With transition-state theory on optB88-vdW//r2SCAN+rVV10 (no better than guessing on published processes), we obtain for the initial uptake of tetrakis(dimethylamido)hafnium after the inhibitor butylphosphonic acid (100 Pa; a layer with a one-molecule gap in each cell wherever it stays) on Cu2O(100) with 5.6 bridging OH per nm² (a model of copper's native oxide) versus amorphous HfO2 with 6.7 OH per nm² (precursor at 10 Pa) (remark: r2SCAN+rVV10 missed its lab check on sticking probabilities; first steps on ideal surfaces, not a film's selectivity; one patch of a glass that a learned potential made; this approach missed its lab check on selectivity; uptake on HfO2 may be too high; uptake on oxidised Cu is rough) a log10 of the uptake rate on oxidised Cu over that on HfO2 (150 °C) of -27.1 and a log10 of the uptake rate on oxidised Cu over that on HfO2 (250 °C) of -23.4. Calculations on the 19.1° [111] asymmetric tilt grain boundary (-1 5 -4)/(-1 2 -1) in fcc Rh with LAK + Landauer transport (remark: the same calculation in r2SCAN missed its lab check; a form of nearly equal energy has another resistance) yield a specific resistance of 0.367 fΩ m², a mean electron reflection probability (incident from the (-1 5 -4) grain) of 46.0 %, a mean electron reflection probability (incident from the (-1 2 -1) grain) of 46.2 % and a Landauer conductance per area of 1.255 ×10¹⁵ S/m². Calculations on the gas-phase ion-pair formation e⁻ + HfF2(NMe2) → HfF2⁺ + NMe2⁻ + e⁻ with CCSD(T)//ωB97X-D3(BJ) (remark: not checked against measurements) yield a thermochemical threshold energy at 0 K of 11.17 eV. With transition-state theory on ωB97M-V//r2SCAN+rVV10, we obtain for Mo(CO)6 adsorbed on a full inhibitor layer of butyl(dimethylamino)dimethylsilane (bound by SiMe2(nBu)(NMe2) + H* → SiC6H15* + C2H7N; 2.1 per nm²) on a-SiO2 (4.1 OH/nm²) (simulation cell cross-section 1.45 nm²) (remark: not checked against measurements; one patch of a glass that a learned potential made; the slab has a lower form; with estimated vibrations) a log10 of the rate constant of molecular desorption in s⁻¹ (150 °C) of 12.0 and a log10 of the rate constant of molecular desorption in s⁻¹ (250 °C) of 12.8.